First-principles data

crystal, space group, system, method, result
stannite ZnCu2GeTe4, -, "ε_[100] = -0.75%, uniaxial", PBEsol, strain energy 0.209 meV atom⁻¹; longitudinal stress in uniaxial tension (+) or compression (−) -0.332 GPa
Ga3ZrHf2, Cmmm, under biaxial strain of +2.25% in the (001) plane, MACE-MPA-0 (machine-learned potential), strain energy 8.203 meV atom⁻¹; mean in-plane normal stress in the tension-positive convention 3.034 GPa
RuAl2, I4/mmm, +2.25% uniaxial strain along [001], N12, strain energy 3.861 meV atom⁻¹; longitudinal stress in uniaxial tension (+) or compression (−) 3.926 GPa
monoclinic NbAlO4, -, under biaxial strain of -1% in the (001) plane, r2SCAN, strain energy 2.997 meV atom⁻¹; mean in-plane normal stress in the tension-positive convention -4.145 GPa
Cu2O, Pn-3m, +2% biaxial strain in the (110) plane, r2SCAN, strain energy 1.358 meV atom⁻¹; mean in-plane normal stress in the tension-positive convention 0.910 GPa
HgGaAlS3Se, P1, "-3% biaxial strain in the (010) plane, other dimensions held", PBEsol, strain energy 13.94 meV atom⁻¹; mean in-plane normal stress in the tension-positive convention -3.481 GPa
Zn2Cd3MgSe6, P3m1, under biaxial strain of +1.6% in the (11-20) plane, r2SCAN, strain energy 3.627 meV atom⁻¹; mean in-plane normal stress in the tension-positive convention 1.385 GPa
B1 CdS, -, under biaxial strain of +2% in the (111) plane, r2SCAN, strain energy 6.220 meV atom⁻¹; mean in-plane normal stress in the tension-positive convention 2.626 GPa
BiLaNa2S4, P2/m, "ε_[100] = +1%, uniaxial", r2SCAN, strain energy 0.378 meV atom⁻¹; longitudinal stress in uniaxial tension (+) or compression (−) 0.485 GPa
graphite (C), P63/mmc, "+2% [1-100] uniaxial strain, lateral dimensions fixed", GFN1-xTB (tight binding), strain energy 12.02 meV atom⁻¹; longitudinal stress in uniaxial tension (+) or compression (−) 22.12 GPa
YAgSe2, C2/m, +0.5% biaxial strain in the (010) plane, r2SCAN, strain energy 0.312 meV atom⁻¹; mean in-plane normal stress in the tension-positive convention 0.380 GPa
BaSr3Ni4Si4, I4mm, +2.25% biaxial strain in the (100) plane, PET-OMAD-S (machine-learned potential), strain energy 12.66 meV atom⁻¹; mean in-plane normal stress in the tension-positive convention 0.505 GPa